DFT results

[r2SCAN+rVV10] MoO2Cl2 adsorbed on hydroxylated MgO(111), with 13.1 bridging OH per nm², coverage 1.09 per nm², intact (remark: a bond of the surface opens): net Bader charge of the adsorbate = -0.23 e, vacuum energy level shift on adsorption = 2.66 eV
[ωB97X-D3(BJ)] the transition state of the gas-phase ligand exchange Ir(hfac)(CO)2 + BH3 → IrH(CO)2 + BH2OC(CF3)(CHC(CF3)(O)), singlet path, step 2 of 2; hfac: hexafluoroacetylacetonate: magnitude of ν_imag = 266 cm-1, Ir–B distance for the extra bond between the two reactants = 2.33 angstrom, Mayer bond index of the additional Ir–B bond joining the two reactants = 0.56, sum of Hirshfeld atomic charges Σq over the fragment from reactant 1 = 0.14 e